First-principles data

[r2SCAN + T-matrix and Boltzmann transport] zinc-blende GaSb (F-43m), W on Ga's site, charge +1, 2 unpaired electrons, no free-carrier scattering, 1e20 defects/cm³ (remark: this method missed its lab check on dopants that give free carriers; leaves out scattering by the defect's spin or reorientation): lattice thermal conductivity at 300 K (with only the defect's mass change) = 21.5 W/(m K)
[LDA on r2SCAN+rVV10 geometries] 6-cation-layer unsupported (101) slab of polar Pmn2_1 HfO₂, (hkl) on the 3.4 × 5.1 × 3.8 Å cell, H₂O coverage of 1 per 26 Å² in-plane cell on each side, faces designated by the polarization before relaxation (remark: not checked against measurements; the film left that phase as it relaxed, and what it became depends on the search): excess energy per surface area (mean of both faces, relative to the crystal and free H2O at 0 K) = 0.338 J/m², energy relative to the bulk monoclinic (P21/c) phase and free H2O at 0 K = 192.7 meV per cation
[ωB97M-V/C-PCM//B3LYP-D4] oxidative attack of H₂O₂ on the Si–Si bond of Si(SiH₃)₂(OH)–SiH₃ (a cluster representing silicon) in water, 4 more waters included explicitly, 1 mol dm⁻³ etchant, oxidation proceeds stepwise (remark: this method missed its lab check): Gibbs energy of the reactant complex relative to the separated reactants (25 °C) = 19.9 kJ/mol, Gibbs energy of the intermediate relative to the separated reactants (adduct, 25 °C) = 84.5 kJ/mol, Gibbs energy of the second transition state relative to the separated reactants (Si-O forms, Si-Si breaks, O-O breaks and H transfer, 25 °C) = 96.7 kJ/mol, Gibbs energy of the product complex relative to the separated reactants (25 °C) = -500.8 kJ/mol
[HISS] AlN, V_Al-Si_Al, overall spin moment 1 μB when the defect charge is -1, 0 μB when it is -2, metastable arrangement when it is -1 (remark: this method missed its lab check): transition level above valence band (-1/-2) = 3.00 eV, transition level below conduction band (-1/-2) = 3.62 eV
[RPBE//r2SCAN+rVV10] H/Si₀.₅Ge₀.₅(100)-(2×1) at a coverage of one H on each dimer atom, etch step (*Ge)2(*SiH)Ge• + F2(g) → (*Ge)2(*SiH)GeF + F(g) (the dangling bond taking F from F2), simulation cell of 1.22 nm² (remark: not checked against measurements; one random arrangement of the alloy; other bonds change too): reaction energy (from the separated reactants to the separated products) = -2.74 eV, reaction energy (from the separated reactants to the adsorbed products, before desorption) = -6.19 eV, desorption energy of the gaseous product = 3.45 eV
[r2SCAN on HSE06 geometries] ordered Hf₀.₅Zr₀.₅O₂ (Pc), Ti_Hf-C_O, polar orthorhombic phase, Hf and Zr in alternate (001) planes, charge -1, spin 1/2, on the O site with 2 Hf and 1 Zr at a mean 2.11 Å, about C1 symmetry, nucleus: Ti with 1 C at 1.90 Å and 6 O at 2.06 to 2.42 Å, part of the defect, 1.9 Å from the atom with the most spin (remark: not checked against measurements; this charge is never the stable one): quadrupole coupling eQVzz/h of ⁴⁷Ti = -47.7 MHz
[r²SCAN] h-BN, V_B-N_B, at the measured lattice, charge 0, Cs symmetry, atom: the defect's N, with 3 N as neighbours: on-site force constant (stiffest axis, with all other atoms held) = 77.1 eV/Å², on-site force constant (middle axis, with all other atoms held) = 45.4 eV/Å², on-site force constant (softest axis, with all other atoms held) = 19.5 eV/Å²
[r2SCAN molecular dynamics] amorphous Si₃N₄ with NH₂ and NH (rearranged configuration), one impact of a neutral 5 eV H atom, incident along the normal, aimed at a point 0.1 Å from the highest Si atom, on a line that passes 0.60 Å from H 0.7 Å above the top and 0.66 Å from N at the top, slab at 0 K, at the moment of the greatest force on the projectile (remark: one trajectory, not a mean; a learned potential made the glass): force on the projectile = 6.2 eV/Å, distance from the projectile to the nearest H atom = 0.82 Å, depth of the projectile (below the host's highest atom, negative above it) = -1.08 Å, kinetic energy of the projectile = 2.58 eV
[r2SCAN+rVV10//rev-vdW-DF2] reaction Rh(EtCp)(chd)* → Rh(chd)* + (EtCp)* on Rh(211) precovered with 7.9 NH per nm², 1.78 nm² cell, chd: 1,3-cyclohexadiene (remark: the same calculation in rev-vdW-DF2 missed its lab check on clean surfaces' barriers; only an estimate, as no saddle converged; the slab's lower magnetic state isn't used; it binds differently on the clean surface; the clean surface's value is doubtful): energy of the transition state less that on the clean surface, both relative to the gas = 4.07 eV
[r2SCAN with HSE06 band edges] ordered In₀.₂₅Al₀.₇₅P (P4̄3m), Sc_In defect, ordered compound, μ_i set to the pure elements (remark: not checked against measurements): formation energy with Fermi level in mid gap = -1.12 eV, most stable charge with Fermi level in mid gap = 0.00 e
[optB86b-vdW on r2SCAN geometries] MoP (P6̄m2), Ca impurity, chemical potentials bounded by the elemental phases or spontaneous vacancy formation, competing compounds not considered (remark: the same calculation in r2SCAN missed its lab check; this route is in doubt): equilibrium activation energy of diffusion by Mo vacancies, from its most stable site (Mo-rich) = 5.92 eV, equilibrium activation energy of diffusion by Mo vacancies, from its most stable site (P-rich) = 4.55 eV
[rev-vdW-DF2] 3-atom platinum nucleus on the surface of monolayer MoSe₂, putative global minimum, unreacted with the surface (remark: the same calculation in r2SCAN+rVV10 missed its lab check): binding energy per atom against isolated adatoms (positive if bound) = 0.58 eV, energy to detach one atom as an isolated adatom = 1.47 eV, energy per atom relative to the bulk metal = 2.38 eV
[r2SCAN+rVV10] alpha-cristobalite SiO₂ (101) surface carrying 4.9 × 10¹⁴ single silanols/cm², band of the rock of CH3 bonded to N (the highest in wavenumber of 3 such; 3 modes per cell) at the reacting site after the step Hf-O-H* + Hf(NMe2)4 → Hf-O-Hf(NMe2)3* + HNMe2 (earlier: HfCl4 binds at O-H and loses Cl as HCl, then H2O replaces the grafted group's Cl with OH, releasing HCl (three times)), in-plane cell area of 1.6 nm² (remark: not checked against measurements; the product may have lower forms): infrared intensity (per cell, field normal to the surface) = 36 km/mol
[r²SCAN] Ge DB backed by three Ge atoms near the Ge(001)/SiO₂ interface, d_int = 1.0 Å (in Ge, from interface #2) (remark: one site in one model; one charge is only metastable; the same calculation in HSE06 failed its lab check on Si and SiC): transition level above valence band of Ge (0/-1) = -0.26 eV
[HSE06 (partly with r2SCAN force constants) + T-matrix and Boltzmann transport] GaInZnO₄ (R3m), Gd_Ga defect, ordered host, 1×10²⁰ defects per cm³ in charge state 0 (remark: the same calculation in r2SCAN missed its lab check; the real, disordered material conducts heat much less well): mean phonon-defect scattering rate from the mass change alone (0.5 THz) = 0.0090 ns⁻¹, mean phonon-defect scattering rate from the mass change alone (1 THz) = 0.16 ns⁻¹, mean phonon-defect scattering rate from the mass change alone (1.5 THz) = 1.0 ns⁻¹, mean phonon-defect scattering rate from the mass change alone (2 THz) = 3.3 ns⁻¹, mean phonon-defect scattering rate from the mass change alone (3 THz) = 6.8 ns⁻¹, mean phonon-defect scattering rate from the mass change alone (4 THz) = 41 ns⁻¹
[HSE06 + one-dimensional multiphonon theory] β-Ga₂O₃, P_O defect, O site with Ga coordination number 3 and average bond distance 1.91 Å, supercell moment 1 μB for charge 0, 0 μB for charge -1 (remark: one charge is never the lowest (negative U); depends on where the coupling is taken; such values missed their lab check badly, and real capture can be far faster): direct multiphonon capture cross-section at 300 K (electron capture at charge 0) = 1.8e-15 cm², direct multiphonon capture cross-section at 150 K (electron capture at charge 0) = 2.2e-15 cm², direct multiphonon capture cross-section at 450 K (electron capture at charge 0) = 1.6e-15 cm², direct multiphonon capture coefficient at 300 K (electron capture at charge 0) = 4.1e-08 cm³/s, activation energy of the capture cross-section near 300 K (electron capture at charge 0) = -0.01 eV
[RPBE + transition-state theory with a kT/h prefactor] unbroken Si-O bond near the Si₄O₅N₂-on-Si(001) interface, 1.4 Å into the amorphous Si4O5N2 from interface 1, total charge 0, reaction: among the atoms of Si-O + H2O, a step that breaks O-H and forms Si-O and O-H (remark: one path at one site in one model; a more direct path may be much lower; not checked against measurements): log10 of the zero-point-corrected forward rate per second (at 125 °C) = -12.0, log10 of the zero-point-corrected forward rate per second (at 400 °C) = -1.6, log10 of the zero-point-corrected reverse rate per second (at 125 °C) = 4.9, log10 of the zero-point-corrected reverse rate per second (at 400 °C) = 8.4
[HISS] wurtzite BeO (P63mc), F on O's site, net spin 1 μB at charge -2 and 0 μB at charge -3, in a metastable form at charge -2 (remark: it has rearranged away from the named sites; one charge is never the lowest (negative U); one vibration describes it poorly; such values missed their lab check): Huang Rhys factor (charge -2, from the geometry of charge -3) = 45, effective phonon energy (charge -2, along the -2/-3 configuration coordinate) = 49 meV, Huang Rhys factor (charge -3, from the geometry of charge -2) = 40, effective phonon energy (charge -3, along the -2/-3 configuration coordinate) = 50 meV, emission width at 0 K (hole capture at charge -3) = 0.65 eV
[RPBE//r2SCAN+rVV10] amorphous HfOF₂ (a-HfOF₂), reaction Hf* + 4 F* + Zn(C2H5)2(g) → Hf vacancy + HfF3(C2H5)(g) + ZnF(C2H5)(g) at a top Hf atom (originally bonded to 6 F), surface area of 1.39 nm² per cell (remark: r2SCAN+rVV10 missed its lab check on which materials etch; one site of one small amorphous model): overall reaction energy per atom removed = 1.79 eV
[PBEsol on r2SCAN+rVV10 geometries] wurtzite Zn₀.₆₇Mg₀.₃₃O(0001) film sandwiched between Ta-terminated TaC(111) electrodes under short-circuit conditions, monodomain ordered-alloy slab of 8 cation planes, minority cations forming zigzag chains, NaCl-structure TaC strained to be commensurate with the slab (remark: the same calculation in r2SCAN+rVV10 missed its lab check; an interface reacted; a band edge is near the Fermi level in r2SCAN+rVV10, so carriers may spill into the film; includes any change in the interface's bonding): change in the electron barrier on polarization switching (pointing away from the electrode minus toward it) = 0.23 eV
[r²SCAN] V_Ga near the interface of pseudomorphic Al₀.₅Ga₀.₅N on GaN(0001), Ga-polar (0001) GaN/Al₀.₅Ga₀.₅N interface 1, 1.0 Å deep in GaN, 4 N neighbours, E_F = E_VBM(GaN), referenced to α-Ga (remark: one site in one model; not checked against measurements): formation energy (charge 0) = 7.40 eV, formation energy (charge -1) = 8.31 eV, formation energy (charge -2) = 9.63 eV, formation energy (charge -3) = 11.37 eV
[ωB97X-D3(BJ)] gaseous W(SiH2ClNC(CH3)3)((CH3)3CN)(N(CH3)2)2Cl: dipole moment = 3.98 D
[r2SCAN-D4/SMD//B3LYP-D4] the aqueous oxidation of the Ge-H bond of GeH2(GeH3)-H (a cluster model of germanium) by H2O2 with HF, 3 further explicit waters, etchant at 1 mol/L, its parts already together, one-step oxidation (remark: this method missed its lab check; B3LYP-D4 and ωB97M-V disagree, so the saddle may be misplaced; ωB97M-V's barriers for Ge and SiGe are far above those from measured etch rates): Gibbs energy barrier at 25 °C (largest rise from the reactants or any minimum reached first) = 84.4 kJ/mol, log10 of the Eyring rate per bond in s⁻¹ (25 °C, 1 mol/L of preassociated etchant) = -2.0
[LAK on r2SCAN geometries] ZnSe (F-43m) with 6.25% of the Se atoms replaced by N (1.4×10²¹ cm⁻³), periodic neutral impurities, r2SCAN lattice of the undoped host, spin-orbit coupling neglected (remark: the same calculation in HSE06 missed its lab check): computed change in the band gap on doping (between the host-like band edges) = -0.301 eV
[harmonic transition-state theory on r2SCAN+rVV10//rev-vdW-DF2] surface reaction HCHO(ad) → HCO(ad) + H(ad) on ethylbenzene-modified Mo(110) (1.7 molecules nm⁻²), 1.75 nm² cell, PhEt: ethylbenzene (remark: the same calculation in rev-vdW-DF2 missed its lab check on clean surfaces' barriers; the search may have missed a lower arrangement of the layer; any barrier to entering the layer is left out): log10 of the reaction probability per collision from the gas (300 °C, if the layer doesn't block it) = 0.0
[optB88-vdW//rev-vdW-DF2] the reaction SiH3CH3* → SiH2CH3* + H* on Ni/Si-terminated NiSi(111) precovered with 8.6 CO per nm², 1.16 nm² cell (remark: not checked against measurements; the surface itself rearranges; the layer rearranges into a higher form than its reference, and a lower one may exist): reaction energy (each species adsorbed separately) = -0.22 eV
[PBE0-D3(BJ)/SMD//B3LYP-D4 with no outer waters] aqueous conversion of [AsO(C2H3O2)2(OH)2]⁻ (trigonal bipyramidal, singlet, ligand bound by 2 carboxyl O) to [As(C2H3O2)2(OH)4]⁻ (octahedral, singlet, ligand bound by 2 carboxyl O), balanced by liquid water; ligand, in any protonation state: acetate (remark: not checked against measurements): standard Gibbs energy change at 25 °C = 8.5 kJ/mol
[HSE06 on r2SCAN+rVV10 geometries] tetragonal (P42/nmc) Hf0.5Zr0.5O2 with La on 6.25% of the cation sites and Ta on 6.25% of the cation sites, clamped to the polar phase's (001) plane at 0% biaxial strain, in its own lowest orientation, one quasi-random Hf14Zr14La2Ta2O64 cell (remark: not checked against measurements; the tetragonal cell is distorted, and is tetragonal only on average): highest filled level relative to the polar Pca21 film's (aligned at the anions) = -0.05 eV, lowest empty level relative to the polar Pca21 film's (aligned at the anions) = 0.12 eV
[PBEsol] Cu at the coincidence interface of Rh(111) with N-terminated wurtzite AlN(000-1), one solute atom per 0.75 nm², matched at 4:3 surface cells, rotated by 30°, AlN strained by -0.1% and -0.1% (remark: the same calculation in r2SCAN missed its lab check; an idealized interface, with no sites tried inside the AlN; includes a transfer of charge that parted faces wouldn't have): Rice-Wang change in the work of separation per solute atom (negative if embrittling) (solute on the AlN fracture surface) = -0.34 eV
[LAK on r2SCAN geometries] amorphous In-Zn-O with In:Zn = 2:1, O atom (neighbours In at 2.09 Å (which has 4 O), In at 2.15 Å (5 O), In at 2.20 Å (4 O); 2.6 Å from the defect) at an O vacancy with one H 2.6 Å away (charge 0; as H on metal; the missing O was bonded to 3 In and 1 Zn; the metals nearest to the vacant site are In at 1.8 Å, Zn at 1.9 Å, In at 2.2 Å, In at 2.7 Å and In at 3.4 Å) (remark: not checked against measurements; a learned potential made the glass; the structure isn't a minimum in HSE06; it may ionize in a larger cell; this form is never the stable one in HSE06): isotropic ¹⁷O hyperfine coupling = -34.1 MHz, principal ¹⁷O hyperfine value (smallest in size) = -24.5 MHz, principal ¹⁷O hyperfine value (middle in size) = -24.9 MHz, principal ¹⁷O hyperfine value (largest in size) = -52.8 MHz
[HSE06] hexagonal La₂O₃ (P3̄m1), Ge_La defect, overall spin moment 1 μB when the defect charge is 0, 0 μB when it is -1, metastable arrangement when it is 0 (remark: one charge is never the lowest (negative U); such energies were too low in their lab check): vertical emission energy if radiative (electron capture at charge 0) = 1.52 eV, vertical photoionization energy (electron release from charge -1) = 4.10 eV
[r2SCAN+rVV10//rev-vdW-DF2] CH₃CH(CH₂)CH₃ adsorbed on Al/Cu-terminated η2-CuAl(001) (axes b < c < a) (remark: the same calculation in rev-vdW-DF2 missed its lab check): formation energy (against CH4(g) and H2(g)) = 2.00 eV